Relaxed structures from a DFT study of these cases:
- a regular Si-Si bond with added OH near the interface of SiO2 on Si0.75Ge0.25(001) strained to Si
- a regular Si-Si bond near the interface of SiO2 on Si0.75Ge0.25(001) strained to Si

They can include metastable forms and reference structures, such as a clean host or a free molecule. Learned potentials proposed many of the starting structures, and made any amorphous part.

A periodic cell (Ge20H7O70Si113, charge +1), relaxed in r2SCAN:
210
Lattice="10.8886 0 0 0 10.8886 0 0.5327 0.1803 30.2467" pbc="T T T"
O 2.803 8.189 0.146
O 8.321 2.702 0.249
Si 1.641 7.098 0.585
Si 3.922 9.313 0.617
Si 1.262 1.289 0.717
Si 4.393 4.101 0.653
Si 7.439 7.369 0.748
Si 9.127 9.094 0.735
Si 7.243 1.563 0.768
Si 9.433 3.776 0.831
Si 2.795 5.407 1.835
Si 5.569 8.196 1.928
Si 2.811 0.032 1.957
Si 8.308 5.518 1.957
Si 0.082 8.197 1.954
Si 5.676 2.759 2.06
Si 8.283 10.84 2.086
Si 0.038 2.616 2.182
Si 4.192 6.764 3.24
Si 4.204 1.389 3.312
Si 1.493 4.071 3.314
Si 1.457 9.542 3.328
Si 6.993 4.143 3.391
Si 9.691 6.798 3.361
Si 6.842 9.542 3.393
Si 9.604 1.266 3.505
Si 2.858 8.157 4.632
Si 2.868 2.749 4.691
Ge 0.127 5.403 4.747
Ge 5.519 5.435 4.726
Si 8.289 8.179 4.691
Si 8.301 2.741 4.764
Ge 0.11 10.804 4.824
Ge 5.495 10.896 4.772
Ge 1.51 1.379 6.118
Si 4.182 4.062 6.138
Ge 1.527 6.82 6.113
Ge 6.936 6.828 6.114
Si 4.142 9.482 6.114
Ge 6.919 1.393 6.157
Si 9.653 4.042 6.156
Si 9.6 9.461 6.18
Si 5.536 2.738 7.53
Si 11.008 2.703 7.523
Si 2.858 5.427 7.52
Si 8.291 5.415 7.485
Si 10.997 8.132 7.517
Si 5.534 8.175 7.494
Si 2.826 10.853 7.495
Si 8.277 10.87 7.53
Si 4.161 1.353 8.834
Si 9.636 1.354 8.887
Si 1.498 4.04 8.862
Si 6.942 4.075 8.864
Si 4.205 6.81 8.876
Si 9.636 6.762 8.855
Si 1.475 9.495 8.864
Si 6.898 9.508 8.869
Si 2.861 2.705 10.235
Si 8.304 2.748 10.245
Ge 10.986 5.365 10.241
Si 8.276 8.129 10.189
Si 2.861 8.18 10.24
Ge 5.488 10.877 10.23
Ge 5.566 5.42 10.263
Ge 10.979 10.828 10.266
Ge 6.874 1.409 11.597
Si 4.202 4.037 11.639
Ge 1.515 6.761 11.604
Si 9.579 9.434 11.608
Ge 1.518 1.331 11.651
Si 9.643 4.045 11.7
Ge 6.969 6.802 11.684
Si 4.167 9.523 11.68
Si 10.947 8.056 12.947
Si 8.177 10.821 12.881
Si 11.025 2.672 13.025
Si 2.898 5.403 13.005
Si 5.574 8.206 13.013
Si 5.545 2.754 13.072
Si 8.329 5.423 13.105
Si 2.834 10.859 13.109
Si 9.534 1.248 14.19
Si 1.537 4.042 14.345
Si 4.236 6.842 14.331
Si 1.385 9.376 14.304
Si 6.901 9.56 14.41
Si 4.229 1.369 14.451
Si 6.958 4.08 14.455
Si 9.693 6.774 14.499
Si 10.52 10.42 15.445
Si 8.304 2.571 15.674
Si 2.743 8.058 15.676
Si 8.625 8.562 15.687
Si 2.972 2.83 15.785
Ge 11.068 5.32 15.833
Ge 5.753 5.691 15.78
Ge 5.545 10.878 15.905
O 11.085 0.231 16.8
O 2.119 2.018 16.95
Si 10.028 3.483 16.931
Si 4.18 4.46 17.042
Si 3.862 9.56 17.016
Si 1.803 6.46 17.139
Si 7.248 1.123 17.195
Si 0.588 1.696 17.392
Ge 6.872 7.17 17.504
O 3.001 5.449 17.606
H 2.911 10.488 17.68
O 8.328 10.884 17.761
Si 8.728 9.336 18.025
O 4.984 3.873 18.32
H 9.599 3.856 18.294
O 10.264 8.878 18.315
O 6.813 2.002 18.493
O 1.21 7.042 18.542
Si 5.227 8.633 18.61
O 0.489 1.474 18.972
Si 6.294 3.393 19.133
O 7.489 4.5 19.132
O 9.616 6.377 19.15
Si 10.734 7.57 19.201
Si 8.024 6.031 19.389
O 7.986 8.856 19.412
O 5.578 10.04 19.39
O 4.791 7.546 19.762
H 8.43 9.043 20.265
Si 10.931 1.311 20.492
O 5.803 3.128 20.63
O 9.311 1.209 20.709
O 11.037 8.106 20.697
O 7.811 6.315 20.98
Si 5.521 10.483 20.953
O 0.655 10.779 21.009
O 4.548 0.853 21.165
O 0.578 2.619 21.232
O 3.21 3.062 21.271
Si 4.592 7.679 21.381
O 6.993 10.929 21.433
Si 4.659 2.425 21.533
Si 10.885 9.434 21.62
O 3.071 7.262 21.725
O 9.263 9.698 21.723
Si 8.531 0.28 21.793
O 1.545 5.007 21.79
O 4.937 9.215 21.781
Si 1.777 3.393 21.969
O 5.577 6.697 22.185
Si 7.07 6.13 22.42
Si 2.365 6.119 22.633
O 7.031 4.577 22.886
O 5.176 2.635 23.049
O 0.645 9.196 23.058
O 8.688 0.904 23.255
O 3.525 5.293 23.401
O 1.683 2.85 23.477
O 7.771 7.005 23.588
O 1.43 6.799 23.745
Si 6.232 3.553 23.869
H 2.162 3.281 24.194
Si 0.667 8.119 24.263
O 10.062 7.699 24.622
Si 8.09 1.201 24.728
O 7.227 2.567 24.667
O 5.411 4.439 24.947
Si 3.966 5.153 24.943
Si 8.584 7.216 24.978
O 7.179 10.811 25.164
O 1.387 8.762 25.531
O 2.81 4.21 25.592
O 4.042 6.606 25.616
O 9.354 1.436 25.705
O 8.649 5.795 25.762
O 7.944 8.375 25.916
O 5.429 8.853 25.984
Si 6.879 9.569 26.174
H 2.895 10.675 26.202
O 0.758 2.716 26.4
Si 4.543 7.692 26.707
Si 2.178 9.509 26.726
Si 10.155 2.238 26.856
Si 2.039 3.578 26.872
O 9.325 3.593 27.2
Si 8.937 5.17 27.231
O 3.246 8.43 27.337
O 3.097 2.613 27.612
O 5.248 4.177 27.677
O 6.937 10.199 27.668
O 1.631 4.808 27.823
O 5.41 6.86 27.805
O 1.111 9.997 27.839
O 10.162 6.017 27.905
O 5.372 1.463 27.967
O 10.325 1.194 28.088
O 7.587 5.337 28.095
Si 4.556 2.825 28.269
Si 6.005 5.455 28.361
Si 6.144 0.247 28.725
Si 0.56 5.543 28.779
Si 10.993 10.791 28.819
O 9.888 9.751 29.404
O 1.345 6.757 29.503
O 5.084 10.206 29.525
H 7.693 7.317 29.559
O 7.204 0.945 29.714
O 10.902 4.463 29.842
O 4.418 3.103 29.861
H 2.325 2.399 29.964
O 5.749 5.368 29.965
O 0.881 0.379 30.15

A periodic cell (Ge20H7O70Si113, net moment 1 μB), relaxed in r2SCAN:
210
Lattice="10.8886 0 0 0 10.8886 0 0.5327 0.1803 30.2467" pbc="T T T"
O 2.836 8.211 0.147
O 8.347 2.721 0.246
Si 4.426 4.131 0.636
Si 1.679 7.116 0.6
Si 3.959 9.329 0.633
Si 1.303 1.298 0.713
Si 7.271 1.576 0.764
Si 9.458 3.79 0.849
Si 7.475 7.391 0.771
Si 9.166 9.115 0.758
Si 2.835 5.43 1.849
Si 2.849 0.054 1.97
Si 8.342 5.537 1.98
Si 0.119 8.217 1.975
Si 5.601 8.217 1.951
Si 5.705 2.786 2.054
Si 8.312 10.863 2.101
Si 0.064 2.618 2.185
Si 4.234 1.422 3.326
Si 1.522 4.085 3.32
Si 4.222 6.793 3.267
Si 1.494 9.571 3.348
Si 7.019 4.165 3.407
Si 9.721 6.823 3.384
Si 6.873 9.566 3.415
Si 9.629 1.294 3.53
Si 2.897 2.779 4.71
Si 2.89 8.19 4.659
Si 8.319 8.205 4.713
Ge 5.525 0.038 4.792
Si 8.328 2.773 4.789
Ge 0.158 5.423 4.766
Ge 5.551 5.463 4.751
Ge 0.146 10.838 4.847
Ge 1.554 6.852 6.137
Si 4.171 9.518 6.148
Ge 1.542 1.418 6.158
Ge 6.945 1.428 6.185
Si 4.206 4.096 6.164
Si 9.678 4.076 6.19
Ge 6.967 6.861 6.154
Si 9.631 9.494 6.196
Si 8.318 5.444 7.532
Si 2.885 5.462 7.548
Si 5.558 8.212 7.534
Si 11.015 8.168 7.539
Si 2.861 10.888 7.538
Si 8.314 10.902 7.547
Si 0.142 2.746 7.565
Si 5.557 2.775 7.559
Si 4.194 1.4 8.881
Si 9.648 1.397 8.918
Si 1.528 4.091 8.903
Si 6.962 4.099 8.908
Si 9.661 6.81 8.894
Si 4.216 6.852 8.915
Si 1.494 9.529 8.89
Si 6.943 9.549 8.894
Si 8.303 8.173 10.229
Si 2.89 2.76 10.276
Si 8.313 2.767 10.295
Ge 5.574 5.449 10.296
Ge 11.01 5.417 10.283
Si 2.863 8.22 10.274
Ge 5.553 10.928 10.258
Ge 10.994 10.87 10.29
Ge 1.525 1.395 11.675
Ge 6.904 1.44 11.711
Si 4.22 4.082 11.71
Si 9.656 4.082 11.724
Ge 1.529 6.812 11.683
Ge 6.979 6.841 11.712
Si 9.598 9.487 11.652
Si 4.196 9.587 11.665
Si 10.941 8.135 13.005
Si 5.542 8.236 13.005
Si 8.215 10.818 12.985
Si 11.027 2.732 13.061
Si 2.905 5.433 13.081
Si 8.33 5.441 13.123
Si 2.913 10.949 13.083
Si 5.543 2.803 13.169
Si 1.518 9.443 14.236
Si 9.545 1.318 14.26
Si 1.547 4.068 14.426
Si 4.253 6.889 14.389
Si 6.856 9.542 14.429
Si 6.973 4.135 14.541
Si 9.66 6.826 14.501
Si 4.178 1.467 14.564
Si 11.083 10.898 15.391
Si 2.789 8.168 15.71
Si 8.351 2.637 15.769
Ge 11.063 5.417 15.828
Si 8.235 8.206 15.785
Ge 5.737 5.735 15.875
Ge 5.53 10.914 15.891
Si 3.035 3.027 15.962
O 1.12 1.106 16.16
O 10.639 10.139 16.948
Si 10.041 3.652 17.035
Si 4.143 4.675 17.147
Si 1.729 6.631 17.136
Si 3.943 9.6 17.113
Si 7.199 1.149 17.176
Si 0.837 2.11 17.424
Si 9.095 9.548 17.403
O 2.348 2.683 17.504
Ge 6.929 7.143 17.525
O 2.95 5.683 17.704
H 11.036 10.665 17.704
H 3.016 10.521 17.835
O 8.234 10.874 17.76
O 6.651 2.01 18.447
O 4.92 4.046 18.437
H 9.623 3.963 18.411
O 0.935 7.341 18.387
Si 5.325 8.536 18.628
O 0.374 1.105 18.67
O 9.566 8.798 18.766
Si 6.22 3.406 19.141
O 7.485 4.427 19.172
O 9.592 6.23 19.302
Si 10.513 7.567 19.302
Si 7.974 5.962 19.42
O 5.91 9.835 19.467
O 4.75 7.504 19.778
Si 10.957 1.163 20.291
O 9.371 1.118 20.663
O 5.804 3.093 20.652
O 0.713 2.546 20.782
O 11.024 8.036 20.762
O 0.722 10.685 20.888
O 7.691 6.313 20.99
Si 5.645 10.378 20.975
O 4.65 0.755 21.067
O 3.241 2.922 21.305
Si 4.549 7.64 21.387
Si 4.703 2.308 21.524
O 7.068 10.858 21.546
O 1.572 4.939 21.593
Si 10.955 9.396 21.646
O 3.015 7.247 21.716
Si 8.615 0.25 21.832
Si 1.745 3.319 21.765
O 4.947 9.162 21.8
O 9.391 9.721 21.923
O 5.48 6.631 22.227
Si 6.984 6.089 22.439
Si 2.302 6.045 22.534
O 6.983 4.526 22.883
O 5.214 2.49 23.048
O 0.837 9.17 23.037
O 8.724 1.031 23.233
O 1.375 2.806 23.248
O 3.437 5.216 23.334
O 1.301 6.663 23.634
O 7.668 6.957 23.619
Si 6.202 3.488 23.865
H 1.8 3.198 24.019
Si 0.658 8.039 24.186
O 9.993 7.761 24.425
Si 8.111 1.219 24.717
O 7.211 2.565 24.72
O 5.325 4.373 24.896
Si 3.901 5.125 24.874
Si 8.579 7.219 24.935
O 7.231 10.79 25.116
O 2.733 4.222 25.545
O 4.04 6.596 25.519
O 1.333 8.541 25.544
O 9.359 1.443 25.718
O 8.755 5.816 25.738
O 7.97 8.364 25.913
O 5.456 8.84 25.925
H 2.781 10.566 26.006
Si 6.901 9.565 26.142
O 0.772 2.7 26.389
Si 4.554 7.672 26.624
Si 2.131 9.418 26.65
Si 10.169 2.24 26.864
Si 2.045 3.58 26.859
O 9.362 3.611 27.204
Si 8.988 5.194 27.22
O 3.266 8.416 27.269
O 3.134 2.63 27.572
O 5.306 4.163 27.644
O 6.939 10.21 27.631
O 5.413 6.838 27.724
O 1.645 4.794 27.833
O 1.099 9.965 27.768
O 10.202 6.036 27.916
O 5.385 1.461 27.971
O 7.617 5.378 28.046
O 10.353 1.191 28.089
Si 4.585 2.835 28.253
Si 6.033 5.46 28.319
Si 6.175 0.251 28.72
Si 0.594 5.553 28.797
Si 11.039 10.781 28.799
O 9.936 9.764 29.421
O 1.394 6.763 29.509
O 5.131 10.205 29.533
H 7.726 7.335 29.582
O 7.245 0.956 29.695
O 4.439 3.139 29.838
O 10.925 4.484 29.859
O 5.772 5.391 29.922
H 2.359 2.442 29.988
O 0.994 0.372 30.083

A periodic cell (Ge20H7O70Si113, charge +1), relaxed in r2SCAN:
210
Lattice="10.8886 0 0 0 10.8886 0 0.5327 0.1803 30.2467" pbc="T T T"
O 2.797 8.191 0.154
O 8.313 2.705 0.253
Si 4.394 4.101 0.647
Si 1.636 7.097 0.586
Si 3.916 9.315 0.625
Si 1.262 1.287 0.718
Si 9.126 9.097 0.74
Si 7.237 1.562 0.767
Si 9.426 3.78 0.831
Si 7.436 7.373 0.751
Si 2.795 5.409 1.835
Si 5.565 8.199 1.933
Si 2.808 0.035 1.965
Si 8.304 5.522 1.961
Si 0.079 8.197 1.959
Si 5.673 2.761 2.062
Si 8.28 10.842 2.09
Si 10.922 2.617 2.179
Si 4.188 6.768 3.244
Si 4.202 1.393 3.319
Si 1.49 4.072 3.314
Si 1.455 9.545 3.333
Si 6.99 4.146 3.393
Si 9.687 6.8 3.368
Si 6.839 9.544 3.398
Si 9.601 1.272 3.509
Si 2.857 8.163 4.638
Si 2.865 2.754 4.697
Ge 5.518 5.44 4.729
Si 8.284 8.181 4.698
Si 8.301 2.749 4.769
Ge 0.127 5.407 4.751
Ge 0.11 10.812 4.827
Ge 5.495 10.902 4.779
Ge 1.508 1.384 6.129
Si 4.181 4.069 6.141
Ge 1.526 6.826 6.117
Ge 6.931 6.831 6.125
Si 4.142 9.488 6.124
Ge 6.92 1.403 6.161
Si 9.652 4.05 6.165
Si 9.597 9.47 6.18
Si 5.538 2.749 7.533
Si 11.006 2.711 7.533
Si 2.86 5.436 7.523
Si 8.288 5.42 7.499
Si 10.995 8.145 7.515
Si 5.531 8.18 7.508
Si 2.83 10.861 7.507
Si 8.281 10.881 7.532
Si 4.17 1.367 8.842
Si 9.633 1.363 8.9
Si 1.503 4.051 8.865
Si 6.939 4.078 8.881
Si 4.2 6.814 8.892
Si 9.633 6.783 8.857
Si 1.474 9.5 8.869
Si 6.904 9.521 8.87
Si 2.876 2.728 10.241
Ge 10.991 5.388 10.228
Si 8.277 8.149 10.2
Ge 5.503 10.891 10.236
Si 8.293 2.744 10.268
Ge 5.569 5.431 10.281
Si 2.844 8.179 10.255
Ge 10.985 10.84 10.272
Ge 1.533 1.347 11.645
Ge 6.873 1.401 11.648
Ge 1.498 6.761 11.634
Si 9.588 9.453 11.622
Si 4.206 4.054 11.667
Si 9.636 4.082 11.679
Ge 6.967 6.83 11.695
Si 4.177 9.526 11.663
Si 8.186 10.799 12.934
Si 11.055 2.737 12.982
Si 2.899 5.42 13.038
Si 10.912 8.052 12.974
Si 5.558 8.222 13.027
Si 5.536 2.762 13.111
Si 8.339 5.456 13.102
Si 2.88 10.887 13.093
Si 9.513 1.369 14.139
Si 1.473 9.324 14.248
Si 1.548 4.046 14.38
Si 6.947 4.139 14.445
Si 4.232 6.862 14.369
Si 4.226 1.373 14.518
Si 6.898 9.529 14.454
Si 9.66 6.8 14.554
Si 10.888 10.775 15.216
Si 8.336 2.689 15.661
Ge 11.098 5.366 15.842
Ge 5.722 5.683 15.807
Si 2.776 8.098 15.755
Si 2.98 2.855 15.857
Si 8.311 8.279 15.863
Ge 5.606 10.905 15.94
O 0.516 0.397 16.633
Si 10.056 3.558 16.962
Si 4.205 4.454 17.034
Si 7.362 1.19 17.15
Si 3.903 9.629 17.072
O 2.183 2.232 17.182
Si 1.83 6.462 17.194
Si 0.642 1.81 17.464
Ge 6.841 7.135 17.489
O 8.591 0.161 17.564
O 3.039 5.451 17.623
H 2.965 10.572 17.734
Si 8.976 9.471 17.785
O 10.451 8.884 18.171
O 5.038 3.834 18.281
H 9.602 3.921 18.318
O 6.906 1.993 18.492
O 1.216 6.965 18.61
Si 5.195 8.531 18.618
O 0.347 1.333 18.952
Si 6.339 3.378 19.122
O 9.572 6.451 19.111
O 7.52 4.497 19.151
Si 10.735 7.606 19.177
O 8.229 9.059 19.183
Si 7.999 6.057 19.377
H 7.406 9.533 19.399
O 5.764 9.854 19.477
O 4.631 7.507 19.764
Si 10.886 1.217 20.509
O 5.811 3.098 20.605
O 11 8.12 20.678
O 9.28 1.082 20.758
O 7.761 6.346 20.966
Si 5.541 10.379 21.024
O 0.675 10.73 21.045
O 4.622 0.798 21.115
O 0.576 2.548 21.177
O 3.215 2.966 21.256
Si 4.48 7.623 21.387
Si 4.685 2.372 21.509
O 7.011 10.736 21.556
Si 10.918 9.386 21.685
O 1.525 4.907 21.781
O 2.971 7.202 21.761
O 4.815 9.161 21.802
Si 8.547 0.171 21.897
Si 1.774 3.297 21.944
O 9.354 9.665 22.014
O 5.505 6.65 22.15
Si 7.012 6.125 22.398
Si 2.302 6.026 22.649
O 7.002 4.566 22.861
O 5.197 2.589 23.028
O 0.821 9.078 23.046
O 8.632 0.97 23.282
O 3.498 5.231 23.392
O 1.679 2.744 23.451
O 7.667 6.996 23.595
O 1.357 6.644 23.794
Si 6.218 3.544 23.859
H 2.149 3.184 24.168
Si 0.654 8.022 24.256
O 9.996 7.712 24.495
O 7.199 2.594 24.716
Si 8.053 1.222 24.76
O 5.387 4.426 24.931
Si 3.94 5.131 24.936
Si 8.545 7.223 24.94
O 7.141 10.826 25.183
O 2.792 4.186 25.592
O 4.017 6.593 25.598
O 1.303 8.609 25.591
O 9.318 1.433 25.743
O 8.659 5.814 25.748
O 7.938 8.385 25.9
O 5.416 8.839 25.977
H 2.804 10.591 26.079
Si 6.861 9.565 26.173
O 0.745 2.703 26.405
Si 4.523 7.678 26.69
Si 2.126 9.45 26.7
Si 10.139 2.242 26.872
Si 2.025 3.566 26.876
O 9.326 3.611 27.204
Si 8.935 5.188 27.218
O 3.233 8.421 27.329
O 3.085 2.606 27.623
O 5.246 4.165 27.672
O 6.92 10.179 27.677
O 1.618 4.801 27.824
O 5.386 6.846 27.792
O 1.099 9.999 27.824
O 10.157 6.031 27.904
O 5.364 1.455 27.969
O 10.32 1.205 28.111
O 7.579 5.352 28.076
Si 4.549 2.818 28.269
Si 5.997 5.449 28.347
Si 6.137 0.241 28.727
Si 0.552 5.547 28.776
Si 10.993 10.791 28.818
O 9.889 9.754 29.411
O 1.343 6.756 29.504
O 5.075 10.209 29.537
H 7.688 7.317 29.564
O 7.199 0.942 29.715
O 10.89 4.472 29.843
O 4.418 3.099 29.862
H 2.324 2.404 29.972
O 5.749 5.364 29.955
O 0.898 0.367 30.145

A periodic cell (Ge20H7O70Si113, net moment 1 μB), relaxed in r2SCAN:
210
Lattice="10.8886 0 0 0 10.8886 0 0.5327 0.1803 30.2467" pbc="T T T"
O 2.813 8.211 0.135
O 8.329 2.728 0.243
Si 1.651 7.119 0.576
Si 3.932 9.334 0.614
Si 1.274 1.311 0.71
Si 4.411 4.121 0.651
Si 7.455 7.391 0.748
Si 9.146 9.113 0.738
Si 7.254 1.584 0.761
Si 9.437 3.8 0.836
Si 2.81 5.431 1.826
Si 5.583 8.222 1.923
Si 2.826 0.058 1.951
Si 8.323 5.544 1.963
Si 0.103 8.219 1.954
Si 5.696 2.784 2.059
Si 8.301 10.866 2.079
Si 0.05 2.638 2.176
Si 4.209 6.79 3.235
Si 4.222 1.415 3.308
Si 1.51 4.095 3.307
Si 1.479 9.569 3.325
Si 7.011 4.168 3.393
Si 9.712 6.823 3.361
Si 6.861 9.569 3.387
Si 9.62 1.293 3.503
Si 2.883 8.188 4.631
Si 2.89 2.779 4.686
Ge 0.154 5.433 4.746
Ge 5.541 5.467 4.722
Si 8.314 8.212 4.686
Ge 5.521 0.039 4.769
Si 8.325 2.772 4.765
Ge 0.136 10.838 4.816
Ge 1.535 1.411 6.114
Si 4.207 4.093 6.132
Ge 1.554 6.851 6.111
Ge 6.963 6.862 6.106
Si 4.171 9.513 6.113
Ge 6.945 1.425 6.156
Si 9.68 4.075 6.156
Si 9.631 9.497 6.171
Si 0.151 2.739 7.521
Si 5.566 2.775 7.526
Si 2.891 5.462 7.517
Si 8.321 5.458 7.479
Si 0.14 8.174 7.511
Si 5.571 8.21 7.491
Si 2.858 10.891 7.491
Si 8.315 10.907 7.524
Si 4.195 1.391 8.831
Si 9.667 6.81 8.847
Si 9.67 1.393 8.887
Si 1.532 4.079 8.859
Si 6.973 4.119 8.856
Si 4.244 6.843 8.872
Si 1.513 9.531 8.862
Si 6.941 9.546 8.86
Si 2.899 2.748 10.235
Si 8.34 2.803 10.234
Ge 11.026 5.423 10.224
Si 2.91 8.218 10.234
Si 8.312 8.173 10.195
Ge 5.538 10.918 10.216
Ge 5.602 5.457 10.268
Ge 11.019 10.868 10.264
Ge 1.563 1.372 11.648
Ge 6.908 1.468 11.582
Ge 1.564 6.803 11.596
Si 9.621 9.478 11.613
Si 4.235 4.079 11.652
Si 9.68 4.113 11.679
Ge 7.003 6.844 11.69
Si 4.233 9.558 11.666
Si 11.011 8.101 12.94
Si 8.22 10.894 12.861
Si 11.065 2.746 12.988
Si 2.939 5.454 13.021
Si 5.617 8.243 13.036
Si 5.583 2.797 13.083
Si 8.374 5.48 13.11
Si 2.909 10.892 13.083
Si 9.598 1.334 14.144
Si 1.577 4.072 14.346
Si 1.466 9.441 14.273
Si 4.267 6.886 14.374
Si 6.981 9.609 14.39
Si 4.27 1.392 14.462
Si 6.989 4.141 14.459
Si 9.745 6.841 14.495
Si 10.574 10.477 15.335
Si 8.34 2.617 15.645
Si 8.815 8.739 15.594
Si 2.749 8.103 15.714
Si 2.974 2.821 15.803
Ge 11.093 5.343 15.821
Ge 5.75 5.692 15.822
Ge 5.602 10.889 15.9
O 11.076 0.234 16.757
Si 10.051 3.507 16.931
O 2.105 2.013 16.959
Si 4.182 4.444 17.035
Si 3.903 9.605 17.036
Si 7.309 1.149 17.162
Si 1.804 6.463 17.171
Si 0.571 1.678 17.39
O 3.018 5.454 17.599
Ge 6.795 7.119 17.612
H 2.976 10.567 17.686
O 8.41 10.941 17.706
Si 8.839 9.36 17.864
O 10.335 8.809 18.249
O 4.99 3.864 18.323
H 9.604 3.896 18.284
O 6.822 1.986 18.472
O 1.179 6.94 18.597
Si 5.115 8.5 18.647
O 0.454 1.417 18.97
Si 6.288 3.36 19.139
O 7.496 4.443 19.218
O 9.551 6.358 19.17
Si 10.693 7.53 19.207
O 8.143 8.945 19.296
Si 7.965 6.009 19.432
H 7.319 9.424 19.492
O 5.691 9.82 19.518
O 4.459 7.537 19.801
Si 10.901 1.182 20.484
O 5.762 3.044 20.621
O 9.285 1.031 20.706
O 10.982 8.041 20.714
O 7.768 6.31 21.029
O 0.667 10.668 20.995
Si 5.514 10.341 21.063
O 4.584 0.75 21.19
O 0.535 2.471 21.278
O 3.173 2.92 21.295
Si 4.419 7.607 21.422
Si 4.647 2.331 21.54
O 7 10.715 21.553
Si 10.909 9.344 21.672
O 1.49 4.862 21.825
O 2.918 7.197 21.842
Si 8.544 0.152 21.863
O 4.821 9.12 21.874
Si 1.739 3.25 21.995
O 9.353 9.65 22.021
O 5.455 6.592 22.122
Si 6.965 6.097 22.418
Si 2.256 5.992 22.69
O 6.976 4.538 22.88
O 0.812 9.054 23.046
O 5.162 2.568 23.059
O 8.627 0.98 23.24
O 3.47 5.207 23.416
O 1.678 2.726 23.517
O 7.565 6.98 23.641
O 1.304 6.602 23.836
Si 6.196 3.517 23.873
H 2.168 3.182 24.208
Si 0.607 8 24.25
O 9.936 7.713 24.439
Si 8.07 1.213 24.728
O 7.186 2.568 24.722
Si 3.941 5.127 24.949
Si 8.507 7.211 24.938
O 5.379 4.409 24.951
O 7.181 10.803 25.162
O 2.798 4.196 25.626
O 4.036 6.601 25.584
O 1.224 8.576 25.61
O 9.339 1.445 25.705
O 8.667 5.803 25.739
O 7.93 8.363 25.932
O 5.417 8.861 25.981
H 2.76 10.556 25.991
Si 6.873 9.567 26.172
O 0.748 2.715 26.427
Si 4.523 7.692 26.679
Si 2.094 9.438 26.666
Si 10.135 2.245 26.859
Si 2.028 3.573 26.9
O 9.314 3.608 27.2
Si 8.936 5.188 27.213
O 3.217 8.426 27.295
O 3.089 2.609 27.643
O 5.239 4.186 27.674
O 6.936 10.205 27.666
O 1.631 4.813 27.843
O 5.381 6.866 27.79
O 1.11 10.025 27.808
O 10.161 6.03 27.895
O 5.378 1.476 27.96
O 10.299 1.201 28.093
O 7.577 5.367 28.065
Si 4.558 2.832 28.275
Si 5.997 5.469 28.345
Si 6.153 0.262 28.719
Si 0.556 5.567 28.779
Si 11 10.806 28.807
O 9.91 9.758 29.404
O 1.343 6.786 29.495
O 5.091 10.226 29.521
H 7.716 7.332 29.558
O 7.213 0.965 29.705
O 10.899 4.496 29.848
O 4.441 3.111 29.867
H 2.337 2.435 29.971
O 5.759 5.385 29.952
O 0.908 0.403 30.122
